Simulation summary

formula, system, method, remark, lower limit of log10 of the uptake rate on Ru(0001) over that on SiO2 (150 °C), lower limit of log10 of the uptake rate on Ru(0001) over that on SiO2 (250 °C), lower limit of log10 of the uptake rate on Ru(0001) over that on SiO2 (350 °C), upper limit of log10 of the uptake rate on Ru(0001) over that on SiO2 (150 °C), upper limit of log10 of the uptake rate on Ru(0001) over that on SiO2 (250 °C), upper limit of log10 of the uptake rate on Ru(0001) over that on SiO2 (350 °C)
bare Ru(0001) vs. a-SiO2 (4.1 OH/nm²), "initial uptake of RuO4 after the inhibitor hexafluoroacetylacetone (enol) (100 Pa; a full layer wherever it stays), precursor partial pressure 10 Pa", transition-state theory on r2SCAN+rVV10 (no better than guessing on published processes), "this method missed its lab check on sticking probabilities; first steps on ideal surfaces, not a film's selectivity; one patch of a glass that a learned potential made; the limits are for a further step that takes 1 s or no time; the slab has a lower form; this approach missed its lab check on selectivity; uptake on Ru(0001) is rough", 3.9, 3.3, 2.9, 16.0, 15.4, 15.0